First-principles data

Ag_Ti substitutional defect at the (113) twin boundary in C54-type TiSi$_{2}$, Ti replaced by the solute 2.0 Å from the plane of the boundary, one solute every 0.72 nm², axes a, b, c in order of increasing length by r2SCAN (remark: not checked against measurements) -> segregation energy from substitutional solution in the TiSi$_{2}$ bulk (negative when the solute is bound) -0.35 eV